{"formula": "Bi1 In2 La1 Te4", "sg": "P2/m, no. 10", "case": "point defect Ti_{Bi}, 1 in 4", "xc": "B3PW91", "remark": "doubtful: the moment doesn't fit the electron count, so bands are partly filled on this k-mesh", "total spin magnetic moment of the cell [μB]": 2, "largest atomic spin magnetic moment [μB]": 1.518}
{"formula": "C3 Mg2(100) surface", "sg": "C2/m, no. 12", "case": "18.6 Å film", "xc": "DFT (PBEsol)", "EA [eV]": 3.25}